Computed values

| Formula | Case | Theory | Remark | ¹⁷O quadrupolar coupling constant C_Q [MHz] | Asymmetry parameter of the nuclear quadrupole interaction |
|---|---|---|---|---|---|
| a-InGaZnO₄ at a low density of 5.53 g/cm³ | O atom (bonded to 2 In and 2 Ga; 2.74 Å from the defect) at interstitial H (charge +1; as a hydroxyl; nearest metals In at 2.6 Å, In at 2.6 Å, Zn at 2.8 Å, Ga at 3.0 Å and Ga at 3.0 Å) | r2SCAN | such values missed their lab check; a learned potential made the glass; the sign means little, as η is near 1 | 2.52 | 0.93 |